Crystal, Symmetry, Functional, Remark, Result
NiSrN, #123, DFT-r2SCAN, "metallic, and in good metals electrons carry most of the heat", bulk-to-shear modulus ratio 1.89; longitudinal wave speed cL 5.55 km/s; shear wave velocity 3.09 km/s; average acoustic velocity 3.44 km/s; TD 398 K; amorphous limit of the lattice thermal conductivity 0.98 W m-1 K-1
Al2Ca6NF, #225, DFT-r2SCAN, -, bulk-to-shear modulus ratio 1.92